DFT results

CaAuAl (Pnma) was studied in r2SCAN, where its phonon energy below which half of the resistivity at 77 K lies equals 8.8 meV.

Mo2C (Pbcn) was studied in r2SCAN, where its phonon energy below which half of the resistivity at 77 K lies equals 18 meV.